Calculated properties

rev-vdW-DF2//r²SCAN+rVV10 gives the reaction O-H* + Ti(NMe2)4 → O-Ti(NMe2)3* + HNMe2 (Ti(NMe2)4 = tetrakis(dimethylamido)titanium) at a full inhibitor layer of acetic acid (bound by AcOH + OH* → C2H3O2* + H2O; 4.1 per nm²), less one molecule per cell, on amorphous TiO2 with 4.1 OH per 100 Å² of surface (supercell area of 1.46 nm²) (remark: not checked against measurements; one patch of a glass that a learned potential made) a ΔE, separated reactants → adsorbed products of -2.03 eV and an overall reaction energy, separated reactants to separated products of -1.55 eV.